DFT results

When gaseous NbF5(OH2) (name: aquapentafluoroniobium) is calculated with B2GP-PLYP-D3(BJ)//ωB97X-D3(BJ) (remark: not checked against measurements), the adiabatic IP (cation undergoes rearrangement) is 11.70 eV, the EA_vert is 0.60 eV, the electron affinity (adiabatic) is 1.55 eV and the anion vertical detachment energy is 2.49 eV. When gaseous [CuBr]2 (name: copper monobromide dimer) is calculated with CCSD(T)//ωB97X-D3(BJ) (remark: not checked against measurements), the ionization energy (adiabatic) is 9.02 eV, the EA_vert is 0.75 eV, the EA_ad (rearranged anion structure) is 1.60 eV and the VDE of the rearranged anion is 2.34 eV. When gaseous MoCp(CO)2 (name: dicarbonyl(cyclopentadienyl)molybdenum) is calculated with PBE0-D3(BJ)//ωB97X-D3(BJ) (remark: a ground state's spin is unsure), the ionization energy (adiabatic) is 6.92 eV. We ran ωB97M-V//ωB97X-D3(BJ) on gaseous ZrCl3(NCMe) (name: (acetonitrile)trichlorozirconium) (remark: not checked against measurements) and found that its ionization energy (adiabatic) is 5.92 eV. We ran B2GP-PLYP-D3(BJ)//ωB97X-D3(BJ) on gaseous C5Me5 (name: pentamethylcyclopentadienyl radical) and found that its ionization energy (adiabatic) is 6.71 eV and its electron affinity (adiabatic) is 1.31 eV. When gaseous Hf(OMe)4(NHMe2) (name: (dimethylamine)tetramethoxohafnium) is calculated with B2GP-PLYP-D3(BJ)//ωB97X-D3(BJ) (remark: not checked against measurements; DFT may falsely share the charge between the ion's pieces), the ionization energy (adiabatic, cation in loosely held pieces) is 7.81 eV. When gaseous WF5(NHtBu) (name: (tert-butylamido)pentafluorotungsten) is calculated with r2SCAN-D4//ωB97X-D3(BJ) (remark: not checked against measurements; the ion is at best metastable), the ionization energy (adiabatic) is 9.09 eV. We ran B2GP-PLYP-D3(BJ)//ωB97X-D3(BJ) on gaseous CCl2Br2 (name: dibromodichloromethane) (remark: not checked against measurements; the ion is at best metastable) and found that its adiabatic IP (cation undergoes rearrangement) is 10.12 eV. When gaseous Co(CO)2(NO)(N2) (name: dicarbonyl(dinitrogen)(nitrosyl)cobalt) is calculated with r2SCAN-D4//ωB97X-D3(BJ) (remark: not checked against measurements), the ionization energy (adiabatic) is 8.32 eV, the EA_vert is 0.83 eV and the adiabatic EA (anion relaxes to weakly associated fragments) is 1.29 eV. We ran CCSD(T)//ωB97X-D3(BJ) on gaseous AsClBr2 (name: dibromochloroarsine) (remark: not checked against measurements) and found that its ionization energy (adiabatic) is 9.93 eV, its EA_vert is 0.44 eV, its electron affinity (adiabatic) is 1.95 eV and its anion vertical detachment energy is 3.87 eV. When gaseous OsS (name: osmium monosulfide) is calculated with r2SCAN-D4//ωB97X-D3(BJ) (remark: not checked against measurements; a ground state's spin is unsure), the ionization energy (adiabatic) is 8.06 eV. When gaseous Ga(CH2Ph)Cl2 (name: (benzyl)dichlorogallium) is calculated with r2SCAN-D4//ωB97X-D3(BJ) (remark: not checked against measurements), the ionization energy (adiabatic) is 8.23 eV, the electron affinity (adiabatic) is 1.53 eV and the anion vertical detachment energy is 2.60 eV. When gaseous SiH2(CH2SiMe3) (name: dihydrido(trimethylsilylmethyl)silicon) is calculated with ωB97M-V//ωB97X-D3(BJ) (remark: not checked against measurements), the adiabatic IP (cation undergoes rearrangement) is 5.98 eV. We ran ωB97M-V//ωB97X-D3(BJ) on gaseous IrCl(PF3) (name: chloro(trifluorophosphine)iridium) (remark: not checked against measurements) and found that its ionization energy (adiabatic) is 8.84 eV, its EA_vert is 3.04 eV, its electron affinity (adiabatic) is 3.33 eV and its anion vertical detachment energy is 3.61 eV. We ran ωB97M-V//ωB97X-D3(BJ) on gaseous MnH2 (name: manganese dihydride) (remark: not checked against measurements; unsure, as CCSD(T) disagrees) and found that its adiabatic IP (cation undergoes rearrangement) is 8.24 eV. When gaseous WF5(OiPr) (name: pentafluoro(isopropoxo)tungsten) is calculated with r2SCAN-D4//ωB97X-D3(BJ) (remark: not checked against measurements; the ion is at best metastable), the ionization energy (adiabatic) is 10.29 eV.